DFT results

When Ca2CrVO6 in P21 is calculated with r2SCAN+U, the total magnetic moment per atom is 0.00 Bohr magnetons per atom.

When Cs4Rb2Np2O9 in R-3m is calculated with DFT (r2SCAN), the total magnetic moment per atom is 0.00 Bohr magnetons per atom.

We ran DFT (r2SCAN) on GdRh2Al3 in P6/mmm and found that its total magnetic moment per atom is 1.31 Bohr magnetons per atom.

We ran DFT (r2SCAN) on Ag3BCl6 in C2/m and found that its total magnetic moment per atom is 0.00 Bohr magnetons per atom.